First-principles data

| Crystal | Method | Remark | Result |
|---|---|---|---|
| tetragonal YB4(100)/hexagonal SrIn2P2(0001) stack | r2SCAN+rVV10 | this method failed a lab check: work of separation | ideal work of separation 2.46 J m⁻² |
| P63/mmc Zn(0001) on P21/m ZrSe3(001) | r2SCAN+rVV10 | this method failed a lab check: work of separation | ideal work of separation 0.66 J m⁻² |
| amorphous Be0.9Ti0.1O1.1 on 4H-SiC | r2SCAN meta-GGA | a learned potential made the glass | mass density of the insulator 2.535 g/cm3; optical dielectric constant of the insulator 2.956 |
| P6/mmm SrAg5(10-10) on P6/mmm YGa2(0001) | r2SCAN+rVV10 | - | ideal work of separation 2.18 J m⁻²; minimum distance across the interface d_min 2.76 Å; CPD 0.58 eV |
| zinc-blende BN(110)/hexagonal GaN(11-20) | r2SCAN+rVV10 with HSE06 band edges | - | ΔE_v (BN relative to GaN) -0.88 eV; ΔE_c (BN relative to GaN) 1.72 eV |
| β-Ga1.75Al0.25O3–β-AlGaO3 heterointerface on β-Ga1.75Al0.25O3(010) | a dielectric-dependent hybrid+SOC | this method failed a lab check: barrier for holes | ΔE_v (β-Ga1.75Al0.25O3 relative to β-AlGaO3) 0.044 eV |
| R-3 MgPSe3(0001) on P63/mmc SrCuAs(10-12) | r2SCAN+rVV10 with HSE06 band edges | - | ΔE_v (MgPSe3 relative to SrCuAs) -2.45 eV; ΔE_c (MgPSe3 relative to SrCuAs) 0.03 eV |
| crystalline Au3Cu on amorphous ZrO2 with 4.5 O/nm² between them | r2SCAN with HSE06 band edges | a learned potential made the glass; doubtful | E_F − E_v at the interface 1.851 eV |